Calculated properties

## orthorhombic Ca2MgAs2 (Cmc21)
r²SCAN+rVV10 results
m_e* along a: 0.17 m_0
m_e* along c: 0.96 m_0
m_e*[010]: 1.0 m_0

## orthorhombic La2Mg4IrCu (Amm2)
DFT (r2SCAN) results
Re(ε) at 633 nm: -4.5
imaginary dielectric function ε_2(633 nm): 22

## tetragonal Ca2PdAl7 (P-4m2)
DFT (r2SCAN) results
width of the photon-energy range with hyperbolic dispersion: 0.00 eV
average interband dielectric loss factor ε″ over the 800–2500 nm band: 31

## RbBaVS4 (P21/m)
r²SCAN+rVV10 results
shear modulus μ: 10.6 GPa
Young's modulus E: 26.8 GPa
Poisson's ratio: 0.27
theoretical density: 3.39 g/cm^3
bulk modulus of elasticity: 17.9 GPa
A^U: 1.8